C14 Laves phase Ru<sub>2</sub>Lu by DFT-r2SCAN => states at the Fermi level per eV per atom of its element (Lu 5d) 0.34, states at the Fermi level per eV per atom of its element (Lu 4f) 0.007, states at the Fermi level per eV per atom of its element (Ru 4d) 1.23
monoclinic FeOHCl [No. 14] by r2SCAN+U+rVV10 shifted to the HSE06 gap => refractive index at 589 nm (nearly perpendicular to the ab plane) 1.81, refractive index at 589 nm (along b) 1.82, refractive index at 589 nm (at 6° from a) 1.85
monoclinic GaIr [No. 12] by DFT-r2SCAN => nearest neighbours (Ir–Ga) 2.55 Å
NbNi4Au [F-43m] by DFT-r2SCAN (remark: metallic, and in good metals electrons carry most of the heat) => bulk over shear modulus 2.24, longitudinal sound speed 5.61 km/s, transverse sound speed 2.97 km/s, mean sound speed 3.32 km/s, Debye temperature 426 K, minimum lattice thermal conductivity 1.2 W/(m K)